- Rb₂In₂SeS₃ (#6): vdW-DF-cx (remark: doubtful: it includes the strain energy of another functional's geometry) energy of mixing from RbInS2 and RbInSe2 in the R-3m structure 6.703 meV/atom